At the HSE06@PBE level, Zr2GeSiO8 in #82 shows a computed largest gap near EF of 6.361 eV and a computed ε(lowest unoccupied) − ε(highest occupied) of 6.361 eV.
At the r2SCAN+D3(BJ)-ATM level, an As dopant on a Se site in Cd6S5Se in #156 (1 out of 4) (remark: doubtful: the moment doesn't fit the electron count, so bands are partly filled on this k-mesh) shows a computed largest gap near EF of 0.667 eV and a computed ε(lowest unoccupied) − ε(highest occupied) of 0.000 eV.
At the GGA-PBEsol level, an In dopant on a Zn site (site 2 of 2) in Zn2CdMgO4 in #6 (12.5% In-doped) shows a computed largest gap near EF of 0.584 eV and a computed ε(lowest unoccupied) − ε(highest occupied) of 0.000 eV.
At the HSE06@PBE level, Cd3MgS4 in #215 shows a computed largest gap near EF of 2.457 eV and a computed ε(lowest unoccupied) − ε(highest occupied) of 2.457 eV.
According to r2SCAN+rVV10, ZnAg2SiO4 in #7 has a computed largest gap near EF of 0.968 eV and a computed ε(lowest unoccupied) − ε(highest occupied) of 0.968 eV.
At the PBEsol+D3 level, a B dopant on a Si site in GeSiO4 in #82 (1 out of 5) shows a computed largest gap near EF of 4.104 eV and a computed ε(lowest unoccupied) − ε(highest occupied) of 0.000 eV.
At the r²SCAN level, ScAlO3 (scandium orthoaluminate) in #161 shows a computed largest gap near EF of 5.235 eV and a computed ε(lowest unoccupied) − ε(highest occupied) of 5.235 eV.
According to r2SCAN0, GeSi5N8 in #6 has a computed largest gap near EF of 6.715 eV and a computed ε(lowest unoccupied) − ε(highest occupied) of 6.715 eV.
According to HSE06@PBE, a neutral S interstitial in Cd5STe4 in #8 (30 atoms/cell) has a computed largest gap near EF of 1.372 eV and a computed ε(lowest unoccupied) − ε(highest occupied) of 1.372 eV.
At the HSE06@PBE level, SnGa4SiO10 in #38 shows a computed largest gap near EF of 4.005 eV and a computed ε(lowest unoccupied) − ε(highest occupied) of 4.005 eV.
According to HSE06@PBE, Ge2Y2Te5 in #164 has a computed largest gap near EF of 1.344 eV and a computed ε(lowest unoccupied) − ε(highest occupied) of 1.344 eV.
At the r²SCAN level, Al4As3Sb in #38 shows a computed largest gap near EF of 1.157 eV and a computed ε(lowest unoccupied) − ε(highest occupied) of 1.157 eV.
At the GGA-PBEsol level, Zn substituting for Y in In2YAlN4 in Pm (1 in 4) shows a computed largest gap near EF of 0.923 eV and a computed ε(lowest unoccupied) − ε(highest occupied) of 0.000 eV.
According to GGA-PBE, a P dopant on an O site (site 1 of 3) in Ta2O5 (ditantalum pentoxide) in #65 (10% P-doped) has a computed largest gap near EF of 0.284 eV and a computed ε(lowest unoccupied) − ε(highest occupied) of 0.000 eV. Experimentally, Ta2O5 (phase not stated) has a band gap of 4.0 eV (n-type).
According to r²SCAN, a neutral Se-on-Te antisite defect (site 2 of 3) in a sheet of Sb4SeTe5 (20 atoms/cell) has a computed largest gap near EF of 0.712 eV and a computed ε(lowest unoccupied) − ε(highest occupied) of 0.712 eV.
At the HSE level, a P dopant on a S site (site 2 of 6) in Zn3CdS3Se in #8 (8.33% P-doped) shows a computed largest gap near EF of 1.842 eV and a computed ε(lowest unoccupied) − ε(highest occupied) of 0.000 eV.